First-principles data

## Ca9Sn3O2 in P-3m1
r2SCAN results
r2SCAN electron-phonon coupling constant λ at a doping of 0.05 electrons per atom: 0.155
logarithmic average phonon frequency ω_log at a doping of 0.05 electrons per atom in r2SCAN: 17.4 meV
T_c (anisotropic, r2SCAN, 0.05 e⁻/atom doping): 0.0 K
T_c at 0.05 e/atom electron doping (r2SCAN): 0.0 K